crystal  symmetry  case  theory  remark  result  expt.
hexagonal BN  P6₃/mmc  +2% biaxial strain in the (0001) plane, other dimensions held  rVV10  -  mean nearest-neighbour (NN) spacing 1.482 angstrom; shortest N–X distance (X in the first shell) 1.482 angstrom; maximum distance from N to its first-shell neighbors 1.482 angstrom  -
cubic GaSe  Fm-3m  -  r²SCAN  -  D(E) averaged from about 0.2 eV below to about 0.2 eV above E_F 0.402 states/eV per atom; mean Fermi velocity ⟨v_F⟩ 9.839 10⁵ m/s  -
trigonal Ga₄SeS₃  P-3m1  P-3m1 order with 17% unlike pairs  rev-vdW-DF2  -  m_e* 0.17 m0  -
trigonal Al₂NP  P3m1  -  GGA-PBE  without LO-TO splitting  highest phonon wavenumber at q = 0 (without LO–TO splitting) 722 cm-1  -
Ru4GeSi  P-6m2  -  r²SCAN  doubtful: it includes the strain energy of another functional's geometry  ΔH_f -0.02 eV/atom  -
orthorhombic In₂AlGaP₃As  Pmm2  -  HSE06@PBE  -  theoretical direct gap E_g,dir 1.536 eV  -
triclinic Ge₂Sb₂Te₅  P1  P1 order with 44% unlike pairs  PBEsol0  -  theoretical band gap 1.25 eV  Ge2Sb2Te5 (amorphous): optical gap = 0.7 eV (Tauc gap, r = 2, approximate, Tauc plot)
tetragonal AlTaO₄  P-4m2  at 16 GPa  GW (G₀W₀@PBE)  -  theoretical band gap 4.82 eV  -
La2FeAlO6  P4/mmm  -  LAK  doubtful  largest local spin magnetic moment μ_spin 2.479 μB  -
cubic SrZrO₃  -  -  r²SCAN  -  Poisson's ratio (Voigt–Reuss–Hill average) 0.254; v_L (polycrystal) 7.515 km s⁻¹; transverse sound velocity v_t of the polycrystalline aggregate 4.314 km s⁻¹; elastic-constant Debye temperature T_D 587.8 K  SrZrO3 (Pnma): Poisson's ratio = 0.25
GaAlN2  Cm  Cm order with 44% unlike pairs  PBEsol+D3(BJ)  doubtful: it includes the strain energy of another functional's geometry  energy difference ΔE with respect to the Cm arrangement having 50% dissimilar-atom pairs 1.314 meV/atom  -
wurtzite SnC  P63mc  +1.5% biaxial strain in the (0001) plane, other dimensions held  GGA-PBE  -  mean nearest-neighbour (NN) spacing 2.221 angstrom; shortest C–X distance (X in the first shell) 2.221 angstrom; maximum distance from C to its first-shell neighbors 2.224 angstrom  -